Calculated properties

HSE12s gives Ni3Pd [I4/mmm] (remark: doubtful: the run may have ended in a false, metastable or unconverged electronic or spin state) a D(E) averaged from about 0.2 eV below to about 0.2 eV above EF of 0.292 states/eV per atom, an electron spin polarization in an energy window around EF of -31.90 % and a maximum site-projected spin moment of 1.399 μ_B.
PBEsol predicts that cubic WRb₂Br₆ [Fm3̄m] has a D(E) averaged from about 0.2 eV below to about 0.2 eV above EF of 1.092 states/eV per atom.
HSE06 gives tetragonal ordered SrRhGe₀.₅Si₀.₅ [P4mm] (-3% biaxial strain in (001), no Poisson relaxation) a D(E) averaged from about 0.2 eV below to about 0.2 eV above EF of 0.374 states/eV per atom.
r2SCAN-L predicts that cubic BiIn [Fm3̄m] has a D(E) averaged from about 0.2 eV below to about 0.2 eV above EF of 0.684 states/eV per atom and a ⟨vF⟩ of 10.04 10⁵ m/s.